{"compound": "Si2N2O", "space_group": "Cmc21", "system": "H(i)-C(N) associate, charge -1, spin 1/2, about C1 symmetry, nucleus: N with 3 Si at 1.68 to 1.74 Å, 2.27 Å from the atom with the most spin", "method": "DFT-HSE06", "remark": "this charge is never the stable one", "isotropic part of the nitrogen-14 hyperfine tensor [MHz]": 7.82, "¹⁴N dipolar HFCC A_dip (A∥ = A_iso + 2A_dip) [MHz]": 1.65, "¹⁴N NQCC [MHz]": -1.88, "quadrupolar asymmetry parameter η_Q": 0.24, "Voronoi spin population of the atom [electrons]": 0.030, "atomic s spin population ρ_s (PAW sphere) [electrons]": 0.003}
{"compound": "wurtzite GaN", "system": "V(Ga)-F(N) associate, charge +2, spin 3/2, about Cs symmetry, nucleus: N with 3 Ga at 1.93 to 1.94 Å, with the most spin, mean of 3 alike", "method": "r²SCAN on HSE06 geometries", "remark": "a state with opposed spins is lower; the ground state is unsure; in a test radical the isotropic part was over 25% off the all-electron value", "isotropic part of the nitrogen-14 hyperfine tensor [MHz]": 19.8, "¹⁴N dipolar HFCC A_dip (A∥ = A_iso + 2A_dip) [MHz]": 12.8}
{"compound": "beta-Si3N4", "system": "Pt(Si) defect, charge +1, spin 1/2, about Cs symmetry, nucleus: N with 2 Si at 1.76 Å and 1 Pt at 2.00 Å, 2.0 Å from the atom with the most spin", "method": "PBEsol on HSE06 geometries", "isotropic part of the nitrogen-14 hyperfine tensor [MHz]": 2.21, "¹⁴N dipolar HFCC A_dip (A∥ = A_iso + 2A_dip) [MHz]": 5.93, "¹⁴N NQCC [MHz]": 3.65, "Voronoi spin population of the atom [electrons]": 0.114}
{"compound": "wurtzite AlN", "system": "V(N) defect, charge 0, spin 1/2, about Cs symmetry, nucleus: N with 4 Al at 1.88 to 1.90 Å, 3.59 Å from the atom with the most spin, mean of 2 alike", "method": "r²SCAN on HSE06 geometries", "remark": "in a test radical the isotropic part was over 25% off the all-electron value", "isotropic part of the nitrogen-14 hyperfine tensor [MHz]": 9.78, "¹⁴N dipolar HFCC A_dip (A∥ = A_iso + 2A_dip) [MHz]": 1.10}
{"compound": "monoclinic Ga2O3", "system": "V(O)-N(O) associate, charge 0, spin 1/2, on the O site with 3 Ga at a mean 1.91 Å and the O site with 4 Ga at a mean 2.01 Å, about Cs symmetry, nucleus: N with 4 Ga at 1.91 to 1.98 Å, part of the defect, 4.16 Å from the atom with the most spin", "method": "PBEsol on HSE06 geometries", "remark": "this charge is never the stable one", "isotropic part of the nitrogen-14 hyperfine tensor [MHz]": 14.4, "¹⁴N dipolar HFCC A_dip (A∥ = A_iso + 2A_dip) [MHz]": 1.15, "¹⁴N NQCC [MHz]": 1.29, "Voronoi spin population of the atom [electrons]": 0.027}
{"compound": "rutile SnO2", "space_group": "P42/mnm", "system": "V(O)-N(O) associate, charge +2, spin 1/2, about C2v symmetry, nucleus: N with 3 Sn at 2.07 to 2.25 Å, part of the defect and with the most spin", "method": "DD-PBE0 on HSE06 geometries", "isotropic part of the nitrogen-14 hyperfine tensor [MHz]": 33.0, "¹⁴N dipolar HFCC A_dip (A∥ = A_iso + 2A_dip) [MHz]": 42.2, "¹⁴N NQCC [MHz]": 3.44, "Voronoi spin population of the atom [electrons]": 0.940}
{"compound": "bixbyite In2O3", "system": "Si(In)-N(O) associate, charge +3, spin 1/2, on the In site with 6 O at a mean 2.19 Å, about C1 symmetry, nucleus: N with 1 O at 1.36 Å and 1 Si at 1.79 Å, part of the defect and with the most spin", "method": "PBEsol on HSE06 geometries", "isotropic part of the nitrogen-14 hyperfine tensor [MHz]": 21.9, "¹⁴N dipolar HFCC A_dip (A∥ = A_iso + 2A_dip) [MHz]": 32.8, "¹⁴N NQCC [MHz]": -4.64, "Voronoi spin population of the atom [electrons]": 0.652}
{"compound": "h-BN", "system": "H(i)-V(N) associate, at the measured lattice, charge +1, spin 1/2, about Cs symmetry, nucleus: N with 3 B at 1.39 to 1.47 Å, 1.39 Å from the atom with the most spin, mean of 2 alike", "method": "PBEsol on HSE06 geometries", "remark": "this charge is never the stable one", "isotropic part of the nitrogen-14 hyperfine tensor [MHz]": 8.03, "¹⁴N dipolar HFCC A_dip (A∥ = A_iso + 2A_dip) [MHz]": 1.95, "¹⁴N NQCC [MHz]": 0.32, "Voronoi spin population of the atom [electrons]": 0.024}